First-principles data

Formula, System, Method, Remark, Quadrupole coupling C_Q of ⁷¹Ga [MHz], Field-gradient asymmetry η
amorphous ternary oxide containing gallium and zinc in a mole ratio of 5 to 1, "Ga atom (with a share of the trapped electrons; neighbours O at 1.90, 1.91 and 1.91 Å; nearest metal Ga at 2.47 Å; 1.51 Å from the defect) at an O vacancy with one H 2.8 Å away (charge -1; as H on metal; the missing O was bonded to 3 Ga; the metals nearest to the vacant site are Ga at 1.5 Å, Ga at 1.6 Å, Ga at 2.3 Å, Ga at 2.9 Å and Ga at 3.1 Å)", DFT (r2SCAN), such values missed their lab check; a learned potential made the glass; metals trap two of the electrons, -17.9, 0.27